{"compound": "Au₂FeInO₆", "space_group": "C2/c, monoclinic", "method": "r²SCAN+U", "elastic constant C46 [GPa]": 35.4}
{"compound": "Ca₆LaZn₂", "space_group": "C2/m, monoclinic", "method": "DFT-r2SCAN", "elastic constant C11 [GPa]": 44.9, "elastic constant C12 [GPa]": 13.6, "elastic constant C13 [GPa]": 11.1, "elastic constant C22 [GPa]": 44.3, "elastic constant C23 [GPa]": 12.9, "elastic constant C33 [GPa]": 43.3}
{"compound": "GePd₆Sb₂", "space_group": "P6̄2m, hexagonal", "method": "DFT-r2SCAN", "elastic constant C11 [GPa]": 195, "elastic constant C12 [GPa]": 137, "elastic constant C13 [GPa]": 131, "elastic constant C33 [GPa]": 137, "elastic constant C44 [GPa]": 30.0}
{"compound": "LiO₉P₃Zn", "space_group": "P2₁2₁2₁, orthorhombic", "method": "DFT-r2SCAN", "elastic constant C11 [GPa]": 158, "elastic constant C12 [GPa]": 65.9, "elastic constant C13 [GPa]": 58.4, "elastic constant C22 [GPa]": 146, "elastic constant C23 [GPa]": 47.9, "elastic constant C33 [GPa]": 134}
{"compound": "Co₄Ge₆In", "space_group": "I4̄2m, tetragonal", "method": "DFT-r2SCAN", "elastic constant C11 [GPa]": 243, "elastic constant C12 [GPa]": 84.5, "elastic constant C13 [GPa]": 84.0, "elastic constant C33 [GPa]": 264, "elastic constant C44 [GPa]": 78.5, "elastic constant C66 [GPa]": 38.0}
{"compound": "Cu₃Pt₄", "space_group": "R3, rhombohedral", "method": "DFT-r2SCAN", "elastic constant C15 [GPa]": 16.5}
{"compound": "Al₃Cu₂PdZr₃", "space_group": "P6̄2m, hexagonal", "method": "DFT-r2SCAN", "elastic constant C11 [GPa]": 223, "elastic constant C12 [GPa]": 81.4, "elastic constant C13 [GPa]": 104, "elastic constant C33 [GPa]": 206, "elastic constant C44 [GPa]": 101}
{"compound": "Ag₅O₄Sb", "space_group": "C2/m, monoclinic", "method": "DFT-r2SCAN", "elastic constant C46 [GPa]": -6.7}
{"compound": "CsAs4F13", "space_group": "I-4", "method": "DFT-r2SCAN", "elastic constant C16 [GPa]": -1.9}
{"compound": "Ag₂GeHgSe₂Te₂", "space_group": "C2, monoclinic", "method": "r²SCAN+rVV10", "elastic constant C44 [GPa]": 15.2, "elastic constant C55 [GPa]": 11.2, "elastic constant C66 [GPa]": 19.0, "elastic constant C15 [GPa]": -5.0, "elastic constant C25 [GPa]": 0.8, "elastic constant C35 [GPa]": 6.8}
{"compound": "O₃PbTi", "space_group": "C2/c, monoclinic", "method": "DFT-r2SCAN", "elastic constant C46 [GPa]": -8.9}
{"compound": "Ga₂Tb", "space_group": "P6/mmm, hexagonal", "method": "DFT-r2SCAN", "elastic constant C11 [GPa]": 199, "elastic constant C12 [GPa]": 59.6, "elastic constant C13 [GPa]": 33.2, "elastic constant C33 [GPa]": 126, "elastic constant C44 [GPa]": 60.8}
{"compound": "Ca(H2PO4)2·H2O", "space_group": "P-1", "method": "r²SCAN+rVV10", "elastic constant C24 [GPa]": 0.4, "elastic constant C25 [GPa]": -2.3, "elastic constant C26 [GPa]": 13.5, "elastic constant C34 [GPa]": -7.7, "elastic constant C35 [GPa]": 1.2, "elastic constant C36 [GPa]": -8.4}
{"compound": "YbZn₁₃", "space_group": "Fm3̄c, cubic", "method": "DFT-r2SCAN", "elastic constant C11 [GPa]": 182, "elastic constant C12 [GPa]": 43.4, "elastic constant C44 [GPa]": 40.4}
{"compound": "MoTa", "space_group": "Cmmm, orthorhombic", "method": "DFT-r2SCAN", "elastic constant C44 [GPa]": 104, "elastic constant C55 [GPa]": 95.8, "elastic constant C66 [GPa]": 38.6}
{"compound": "DyCuW2O8", "space_group": "P-1", "method": "DFT-r2SCAN", "elastic constant C45 [GPa]": -15.3, "elastic constant C46 [GPa]": -0.4, "elastic constant C56 [GPa]": 9.2}
{"compound": "KAlF4", "space_group": "P21/m", "method": "DFT-r2SCAN", "elastic constant C11 [GPa]": 61.8, "elastic constant C12 [GPa]": 28.5, "elastic constant C13 [GPa]": 35.3, "elastic constant C22 [GPa]": 135, "elastic constant C23 [GPa]": -0.6, "elastic constant C33 [GPa]": 97.8}
{"compound": "Al₂Sc₂Zn", "space_group": "C2/m, monoclinic", "method": "DFT-r2SCAN", "elastic constant C46 [GPa]": -2.0}
{"compound": "Mg2ZrTaN4", "space_group": "P2/m", "method": "DFT-r2SCAN", "elastic constant C44 [GPa]": 118, "elastic constant C55 [GPa]": 115, "elastic constant C66 [GPa]": 184, "elastic constant C15 [GPa]": 18.7, "elastic constant C25 [GPa]": -14.3, "elastic constant C35 [GPa]": -1.7}
{"compound": "C₃NTi₈", "space_group": "P6₃mc, hexagonal", "method": "DFT-r2SCAN", "elastic constant C11 [GPa]": 299, "elastic constant C12 [GPa]": 116, "elastic constant C13 [GPa]": 81.3, "elastic constant C33 [GPa]": 324, "elastic constant C44 [GPa]": 69.1}
{"compound": "AgF₅Ge", "space_group": "C2/c, monoclinic", "method": "DFT-r2SCAN", "elastic constant C11 [GPa]": 74.8, "elastic constant C12 [GPa]": 20.1, "elastic constant C13 [GPa]": 53.5, "elastic constant C22 [GPa]": 37.4, "elastic constant C23 [GPa]": 24.9, "elastic constant C33 [GPa]": 79.6}
{"compound": "N₂OZr₂", "space_group": "P1, triclinic", "method": "DFT-r2SCAN", "elastic constant C44 [GPa]": 103, "elastic constant C55 [GPa]": 98.7, "elastic constant C66 [GPa]": 96.1, "elastic constant C14 [GPa]": 2.8, "elastic constant C15 [GPa]": 1.2, "elastic constant C16 [GPa]": 1.4}
{"compound": "Co₄Ti₅W", "space_group": "P4/mmm, tetragonal", "method": "DFT-r2SCAN", "elastic constant C11 [GPa]": 258, "elastic constant C12 [GPa]": 130, "elastic constant C13 [GPa]": 114, "elastic constant C33 [GPa]": 263, "elastic constant C44 [GPa]": 83.9, "elastic constant C66 [GPa]": 83.3}
{"compound": "Ca₂NiSi₂", "space_group": "C2/m, monoclinic", "method": "DFT-r2SCAN", "elastic constant C46 [GPa]": 23.1}